DFT results

interstitial H near the interface of amorphous SiO2 on amorphous InGaZnO4, 0.6 Å into the amorphous SiO2 from interface 2, bonded to 1 O at charge +1, bonded to 1 Si at charge -1 | HSE (remark: one site in one model; one charge is only metastable; its depth differs with its charge; this method missed its lab check; includes rebonding) | configuration-coordinate difference ΔQ between the +1 and -1 charge states 19.1 amu^½ Å
gaseous Ge(NHMe)(NEtMe), name: (ethylmethylamido)(methylamido)germanium | ωB97M-V//ωB97X-D3(BJ) (remark: not checked against measurements; the ion is at best metastable) | adiabatic electron affinity -0.20 eV | negative-ion vertical detachment energy 0.32 eV
amorphous Al2O3 surface bearing 7.2 OH groups per nm², isopropoxodimethylaluminium adsorbed on a full inhibitor layer of (dimethylamino)trimethylsilane (bound by SiMe3(NMe2) + H* → SiC3H9* + C2H7N; 2.7 per nm²), 1.11 nm² supercell | transition-state theory on optB88-vdW//r2SCAN+rVV10 (remark: not checked against measurements; one patch of a glass that a learned potential made; the slab has a lower form; with estimated vibrations) | Arrhenius activation energy for molecular desorption (250 °C) 1.30 eV | log10(k_des/s⁻¹) for molecular desorption at 150 °C 7.7 | log10(k_des/s⁻¹) for molecular desorption at 250 °C 10.6 | log10(k_des/s⁻¹) for molecular desorption at 350 °C 12.6
formation of the [MoOF5]⁻ anion by H⁺ release from aqueous [MoOF4(HF)] | ωB97M-V/C-PCM//B3LYP-D4 with no outer waters and a literature proton hydration energy (remark: the same calculation in ωB97M-V/SMD missed its lab check) | acid dissociation exponent at 25 °C -15.3